crystal	symmetry	system	theory	remark	result
Sn3Si5GeC3	Cm	+1.5% biaxial strain in the (001) plane	PET-OMAD-S (machine-learned potential)	without LO-TO splitting	ω_max(Γ) 710 cm^-1
B2NP	P3m1	-	optB88-vdW	-	lowest q = 0 optical phonon frequency ν_opt (minus sign if imaginary) 270.5 cm^-1